| Crystal | Symmetry | Theory | ΔH<sub>f</sub> [eV/atom] |
|---|---|---|---|
| FeSiAl | I4mm | DFT-LDA | -0.45 |